Simulation summary

BaNbMn4O8 (P4/m) / PBE+U / cell volume per atom 13.0 A^3/atom